Q: What does GW (G0W0 from r2SCAN) give for ordered Sr0.5Ca0.5Te2 (P4/nbm, tetragonal)?
A: The onset of strong absorption (10 per μm) is 2.694 eV, the reflectance at 589 nm is 27.34 %, the refractive index at 589 nm is 3.192, the extinction coefficient at 589 nm is 0.000, the refractive index at 193 nm is 2.289 and the extinction coefficient at 193 nm is 1.848.

Q: What does HSE12 give for BaCaAl4O8 (Pm, monoclinic) (ε_biax = -2.25% in the (100) plane)?
A: The theoretical smallest direct gap is 6.800 eV and the median energy of the optical transitions is 14.65 eV.

Q: What does PET-OMat-S (machine-learned potential) give for Ni5In2Pb (I4/mmm, tetragonal)?
A: The shear modulus (Hill average) is 31.15 GPa, the Young's modulus (Hill average) is 86.31 GPa, the elastic constant C11 is 134.0 GPa, the elastic constant C12 is 122.9 GPa, the elastic constant C13 is 116.5 GPa and the elastic constant C33 is 152.2 GPa.

Q: What does r2SCAN give for Co2AlSi (Fm-3m, cubic) (without spin polarization)?
A: The density of states within about 0.4 eV of the Fermi level is 0.762 states/eV per atom and the energy relative to the ferromagnetic start is 160.1 meV per Co atom.